DFT results

[transition-state theory on r2SCAN+rVV10] α-cristobalite SiO2(101) with 4.9 Cl per nm², etch step (*O)2SiCl2 + HF(g) → (*O)SiCl2F + *OH (HF breaking the Si-O back bond; once the site has reacted with 1 HCl), 1.63 nm² cell (remark: this method missed its lab check on barriers): decadic logarithm of the barrier-crossing frequency per vacant site in s⁻¹ from the gas at 1 Torr and 25 °C = -15.9, decadic logarithm of the barrier-crossing frequency per vacant site in s⁻¹ from the gas at 1 Torr and 250 °C = -8.2, decadic logarithm of the barrier-crossing frequency per vacant site in s⁻¹ from the gas at 1 Torr and 600 °C = -4.0, log10(k/s⁻¹) for barrier crossing from the adsorbed state at 25 °C = -10.6, log10(k/s⁻¹) for barrier crossing from the adsorbed state at 250 °C = -1.3
[transition-state theory on RPBE//r2SCAN+rVV10] Si(100)(2×1) with two H atoms per dimer (one on each Si), etch step Br2(g) → Br (on a further Si) + Br (on a further Si), with the surface's Si-Si parted, and Si-H formed (the first reaction of Br2 near the Si-Si back bond of (*Si)SiBr3; once the site has reacted with 2 HBr), 1.18 nm² surface cell (remark: r2SCAN+rVV10 missed its lab check on barriers; another bond may react more easily): decadic logarithm of the barrier-crossing frequency per vacant site in s⁻¹ from the gas at 1 Torr and 25 °C = -28.1, decadic logarithm of the barrier-crossing frequency per vacant site in s⁻¹ from the gas at 1 Torr and 250 °C = -15.4, decadic logarithm of the barrier-crossing frequency per vacant site in s⁻¹ from the gas at 1 Torr and 600 °C = -8.6